First-principles data

[HSE06 hybrid DFT] LiCuNb2O6 (space group R3): theoretical minimum direct band gap = 2.40 eV
[r2SCAN+rVV10] In₂CuCsS₄ (space group P-4m2): total magnetic moment per atom = 0.00 μB/atom